Calculated properties

r²SCAN+rVV10 run on a free-standing (011) film of 12 cation layers cut from monoclinic (P21/c) Hf0.5Zr0.5O2, Hf and Zr in alternate planes, bare (remark: not checked against measurements) finished: avg. cation Bader charge, cation layer no. 1 from surface, avg. of both faces = 2.58 e, avg. cation Bader charge, cation layer no. 2 from surface, avg. of both faces = 2.65 e, avg. cation Bader charge, cation layer no. 3 from surface, avg. of both faces = 2.66 e, avg. cation Bader charge, cation layer no. 4 from surface, avg. of both faces = 2.66 e, avg. cation Bader charge, cation layer no. 5 from surface, avg. of both faces = 2.66 e, avg. cation Bader charge, cation layer no. 6 from surface, avg. of both faces = 2.66 e
ωB97M-V/SMD//B3LYP-D4 run on aqueous etch step in which HF and H₃O⁺ together break the Si-O bond of the Hf-silicate cluster Si(OH)₃-OHf(OH)₃, 3 additional explicit water molecules, 1 M preassociated etchant, associative pathway (remark: this method missed its lab check; includes the metal's uptake of water; the metal may hold too few waters; forms with a further bridge, which can be much lower, were left out) finished: Gibbs free energy of the reactant complex relative to the separated reactants at 25 °C = -93.0 kJ mol⁻¹, free energy of intermediate 1 (adduct) at 25 °C with respect to the separated reactants = -67.7 kJ mol⁻¹, Gibbs free energy of TS2 (2 H transfers) relative to the separated reactants at 25 °C = -33.7 kJ mol⁻¹, relative Gibbs energy of the adduct INT2 (25 °C, separated reactants as zero) = -77.1 kJ mol⁻¹, relative Gibbs energy of TS3 (Si-O scission, 25 °C, separated reactants = 0) = -53.3 kJ mol⁻¹, ΔGPC relative to isolated reactants (T = 25 °C) = -79.0 kJ mol⁻¹
r²SCAN+rVV10 on rev-vdW-DF2 geometries run on unmodified copper (100), ordered monolayer of the thiol C18H38S (R-SH → RS* + ½ H2, R = octadecyl) (remark: not checked against measurements; without the metal adatoms that real thiolates bind; a small difference, which magnifies errors) finished: energy change per molecule added on taking the packing density from 3.94 to 4.51 per nm² (negative if energy is released) = -2.7 eV, energy change per molecule added on taking the packing density from 4.51 to 5.26 per nm² (negative if energy is released) = -3.4 eV
r²SCAN with semicore states run on non-crystalline In-Ga oxide of metal composition In:Ga = 1:1, O atom (bonded to 3 In and 1 Ga at 1.89 to 2.30 Å), non-defective cell, melt-quench realization 3 (remark: such values missed their lab check; a learned potential made the glass) finished: nuclear quadrupole coupling constant C_Q of ¹⁷O = 2.49 MHz
r²SCAN+rVV10 run on a free-standing (100) film of 6 cation layers cut from θ (C2/m) Al2O3, indexed on a 11.8 × 2.9 × 5.6 Å cell, 2×1 cell, with 2 × (O replaced by NH) on each face per 33 Å² cell (remark: not checked against measurements) finished: average bond distance in metal layer 1 counting inward from the surface (mean of top and bottom) = 1.860 Å, average bond distance in metal layer 2 counting inward from the surface (mean of top and bottom) = 1.849 Å, average bond distance in metal layer 3 counting inward from the surface (mean of top and bottom) = 1.850 Å
r²SCAN+rVV10 run on bilayer of MoSSe (S-Mo-Se from the bottom) on WSe2 sliding from AbA BaB to AbA CbC stacking, sites labeled bottom to top, uppercase for anions and lowercase for cations, strained to the same lattice parameter (remark: not checked against measurements) finished: interlayer binding energy Eb (AbA BaB stacking) = 21.92 meV/Å², interlayer sliding barrier starting from the AbA BaB configuration = 22.68 meV per unit cell, area-normalized sliding barrier from the AbA BaB state = 2.451 meV/Å², activation energy for interlayer sliding from AbA CbC stacking = 5.95 meV per unit cell, maximum interlayer shear stress for sliding out of AbA BaB stacking = 541 MPa
transition-state theory on optB88-vdW//r²SCAN+rVV10 run on non-crystalline SiO₂ with 4.1 surface OH groups per square nanometer, reaction O-H* + Ru(dmbd)(CO)3 → O-Ru(CO)3(dmbd·H)* (Ru(dmbd)(CO)3 = tricarbonyl(2,3-dimethylbutadiene)ruthenium) at a full inhibitor layer of butylphosphonic acid (bound by BuPO3H2 + OH* → PC4H10O3* + H2O; 3.4 per nm²), A = 1.45 nm², P = 10 Pa (remark: not checked against measurements; from a constrained structure, not a true saddle; one patch of a glass that a learned potential made; the final products' energy is unknown; the slab has a lower form; with estimated vibrations) finished: log10 of the net turnover frequency in s⁻¹ at 150 °C, neglecting competing reactions = -53.5, log10 of the net turnover frequency in s⁻¹ at 250 °C, neglecting competing reactions = -43.5, log10 of the net turnover frequency in s⁻¹ at 350 °C, neglecting competing reactions = -36.6
DFT (PBEsol) run on 4H-SiC in No. 186, Cl interstitial defect (Clᵢ), most stable configuration on the diffusion path (remark: a rival form or path lies close; not checked against measurements) finished: charge-state -1 relaxation volume, Fermi level pinned to the valence band edge = 18.5 Å³, relaxation volume in charge state -1 with the Fermi level at the conduction band minimum = 18.4 Å³